Simulation summary

Compound & Case & Functional & Remark & E$_{vac}$ − E$_{CBM}$ [eV] \\
\hline
Sb2S3 & sheet, -1.6% uniaxial strain along a shortest lattice vector & GGA-PBE & - & 5.1 \\
AlSb (aluminum antimonide) & two-dimensional (2D) nanosheet & rSCAN & - & 4.0 \\
ZrSn$_3$S$_8$ (zirconium tin sulfide) & two-dimensional (2D) nanosheet & GGA-PBE & - & 6.0 \\
Bi3SbSe2Te4 & sheet, +0.75% biaxial strain in its plane & GGA-PBEsol & doubtful & 4.9 \\
TiBr$_2$ (titanium bromide) & two-dimensional (2D) nanosheet & r²SCAN & - & 4.2 \\
Bi$_2$Sb$_2$SeTe$_5$ & two-dimensional (2D) nanosheet, +1.5% uniaxial strain along the shortest lattice vector & GGA-PBEsol & - & 4.6 \\
Sn4S5Se3 & sheet & HSE & doubtful & 5.0 \\
SbNbC$_2$ & two-dimensional (2D) nanosheet & GGA-PBEsol & doubtful & 5.1 \\
CdF2 & sheet & PBE+D3(BJ) & - & 5.0 \\
SnGeSeTe & two-dimensional (2D) nanosheet, -0.8% in-plane uniaxial strain perpendicular to the shortest lattice vector & DFT-LDA & doubtful & 3.5 \\
Pb2SeS & sheet & HSEsol & - & 2.9 \\
BiSb$_3$S$_6$ & two-dimensional (2D) nanosheet & DFT-LDA & - & 5.5 \\
WSeTe & sheet & RPBE & - & 3.6 \\
SnGeO$_4$ & two-dimensional (2D) nanosheet, +1.6% uniaxial strain along the shortest lattice vector, other dimensions fixed & HSE & - & 5.2 \\
Mo$_2$SeS$_3$ & two-dimensional (2D) nanosheet & RPBE & doubtful & 4.0 \\
MoW$_3$Se$_8$ (molybdenum tungsten selenide) & two-dimensional (2D) nanosheet & DFT-LDA & - & 3.8 \\